{"formula": "LiAuS2", "sg": "C2/m", "case": "P substituting for S, 5.56% P", "xc": "DFT (PBEsol)", "remark": "doubtful: the moment doesn't fit the electron count, so bands are partly filled on this k-mesh", "M_tot per cell [μB]": 0.667, "maximum spin magnetic moment on a single atom [μB]": 0.169}